Simulation summary

We ran HSE06 on Mg adsorbed on free-standing single-layer 2H-MoSe2 (remark: such sites, shapes and spins missed their lab check) and found that its Mg height above the top atomic layer in charge state +1 is 1.93 Å, its Bader charge of the Mg atom in charge state +1 is 1.07 e, its net spin magnetic moment (q = 0) is 0.0 μ_B, its distance from Mg to the nearest Se atom, charge state q = 0 is 3.16 Å, its Mg height above the top atomic layer in charge state 0 is 2.53 Å and its Bader charge of the Mg atom in charge state 0 is 0.43 e.